Calculations on an In atom (bonded to 6 O; to 5 O without the defect; 2.48 Å from the defect) at interstitial H (charge -1; as a hydroxyl; nearest metals Zn at 2.3 Å, In at 2.5 Å, In at 2.6 Å, In at 2.7 Å and In at 2.9 Å) in a-InGaZnO4 model prepared by cooling at 270 K/ps with r2SCAN (remark: such values missed their lab check, which had only other elements; a learned potential made the glass; metals trap two of the electrons, and in HSE06 such forms are almost never as stable as charge +1) yield a C_Q (e²qQ/h) of ¹¹⁵In of 153 MHz and a ηQ of 0.82.